Simulation summary

HSE06 predicts that the La-Al pair (La_Zr–Al_Zr) in baddeleyite (ZrO2) (charge -1, spin 1/2, about C1 symmetry, nucleus: Zr with 7 O at 2.08 to 2.22 Å, 3.1 Å from the atom with the most spin) (remark: this charge is never the stable one; the isotropic part lacks core polarization) has an axial ⁹¹Zr hyperfine coupling b (A∥ = a + 2b) of 0.27 MHz.

PBEsol on HSE06 geometries predicts that the La-F pair (La_Zr–F_O) in ordered Hf0.5Zr0.5O2 (Pc, #7) (polar orthorhombic phase, Hf and Zr in alternate (001) planes, charge -1, spin 1/2, on the O site with 1 Hf and 2 Zr at a mean 2.11 Å, about C1 symmetry, nucleus: Zr with 6 O at 2.11 to 2.42 Å and 1 F at 2.17 Å, with the most spin) (remark: hardly checked against measurements for such a metal; this charge is never the stable one; the orbital term is left out, and may be large; the isotropic part lacks core polarization) has an axial ⁹¹Zr hyperfine coupling b (A∥ = a + 2b) of -11.2 MHz.

HSE06 predicts that the F-Al pair (F_O–Al_Si) in zircon-type ZrSiO4 (charge -1, spin 1/2, about Cs symmetry, nucleus: Zr with 7 O at 2.16 to 2.34 Å and 1 F at 2.25 Å, with the most spin) (remark: hardly checked against measurements for such a metal; the orbital term is left out, and may be large; the isotropic part lacks core polarization) has an axial ⁹¹Zr hyperfine coupling b (A∥ = a + 2b) of 27.9 MHz.